Simulation summary

* BaMnAlF7 (C2/c): r2SCAN+U shifted to the HSE06 gap refractive index in the long-wavelength limit 1.49, high-frequency dielectric constant ε∞ 2.23, real part of the complex refractive index at 589 nm 1.50, long-wavelength refractive-index anisotropy 0.004, optical birefringence at 589 nm 0.004, Abbe no. 97
* ZrAuGe (Pnma): r2SCAN zirconium 4d density of states at the Fermi energy per eV per zirconium atom 0.86, gold 5d density of states at the Fermi energy per eV per gold atom 0.10, germanium 4s density of states at the Fermi energy per eV per germanium atom 0.014, germanium 4p density of states at the Fermi energy per eV per germanium atom 0.12
* CdNbO₃F (P2₁/m): HSE06 calculated Eg (direct) 5.37 eV, calculated fundamental gap including spin–orbit effects 5.32 eV
* CeVBr₆ (C2/m): r2SCAN+U+rVV10 magnetic polarization J 0.14 T
* Cs3Bi3USe8 (R-3m): r2SCAN+rVV10 ρ_calc 5.95 g/cc
* C18H10CrO5 (P-1): r2SCAN+rVV10 minimum hydrogen–carbon bond distance d_min 1.08 Å, minimum carbon–oxygen bond distance d_min 1.16 Å, first-neighbor distance r(C–C) 1.36 Å, minimum chromium–carbon bond distance d_min 1.82 Å
* Tl₂TeAt₄ (I4/mmm): r2SCAN+rVV10 shifted to the HSE06 gap refractive index in the long-wavelength limit 2.87, high-frequency dielectric constant ε∞ 8.22, real part of the complex refractive index at 589 nm 3.54, long-wavelength refractive-index anisotropy 0.789, optical birefringence at 589 nm 1.477, direct absorption onset at α = 1 μm⁻¹ 1.88 eV
* Mg₇In (I4/mmm): r2SCAN volume per atom 22 Å^3/atom
* CeRu2Al10 (Cmcm): r2SCAN unscreened free-electron (Drude) plasma energy 1.31 eV, lowest bare plasma energy over all polarisations 1.23 eV, energy of the lowest-lying plasmon 16.67 eV, total solar absorptance of an opaque surface 43 %, visible light transmittance of a 10 nm film 15 %, bandwidth of hyperbolic dispersion 0.00 eV
* Ti₅Sn₂As₂ (Cmce): r2SCAN occupation n_4s per As atom 1.5, occupied As 4s band center relative to the Fermi level -12.24 eV, occupation n_4p per As atom 3.8, occupied As 4p band center relative to the Fermi level -4.40 eV
* HfMnIrAl (I-4m2): r2SCAN minimum hafnium–iridium bond distance d_min 2.74 Å, minimum hafnium–manganese bond distance d_min 2.74 Å, minimum manganese–aluminum bond distance d_min 2.74 Å
* BaPdPt2Ga4 (R-3m): r2SCAN occupation n_4s per Ga atom 1.2, occupied Ga 4s band center relative to the Fermi level -6.58 eV, occupation n_4p per Ga atom 2.2, occupied Ga 4p band center relative to the Fermi level -3.76 eV
* Ba7Pd4Pt (Cm): r2SCAN volume per atom 37 Å^3/atom
* (NH₄)₂C₄O₄ (C2/m): r2SCAN+rVV10 formation energy -0.6 eV/atom
* Zr₄RhZn (I422): r2SCAN absorption cross section per unit volume of a small sphere in water from 400 to 700 nm 15 μm²/μm³, absorption cross section per unit volume of a small sphere in water from 700 to 1350 nm 4.1 μm²/μm³
* Mg₃Au₂In (Pmc2₁): r2SCAN volume per atom 20 Å^3/atom